Calculated properties

1. hydroxylated α-cristobalite SiO2(101) (single silanols, 4.9 OH/nm²), Y atom (in C12H14O3Y; bonded to 9 C, and to 2 O of the surface) of the adsorbed product of the step O-Y(MeCp)2* + O3 → O-Y(MeCp)(MeCpO3)* (earlier: Y(MeCp)3 binds at O-H and loses MeCp as MeCpH), coverage = 0.61/nm2: r2SCAN ΔSCF on r2SCAN+rVV10 geometries (remark: not checked against measurements; the product may have lower forms; less sure for a transition metal in a compound) core-level Y 3d5/2 binding-energy shift (relative to Y bonded to 15 C in gaseous Y(MeCp)3) -0.05 eV, initial-state part of the Y 3d5/2 shift (relative to Y bonded to 15 C in gaseous Y(MeCp)3) 0.23 eV, final-state (screening) part of the Y 3d5/2 shift (relative to Y bonded to 15 C in gaseous Y(MeCp)3) -0.28 eV
2. clean Y2O3(111) (bixbyite, space group Ia-3), surface Y atom (bonded to 5 O, and to 2 O of the adsorbate; 1.1 Å below the adsorbate-free surface's top heavy atom) beside reacted acetylacetone (enol) (split into C5H7O2 (on Y) and H (on O)), coverage = 0.52/nm2: PBEsol ΔSCF on r2SCAN+rVV10 geometries (remark: its lab check passed, but had no case like this; other products may be lower; less sure for a transition metal in a compound) core-level Y 3d5/2 binding-energy shift (relative to the substrate's own line) 0.31 eV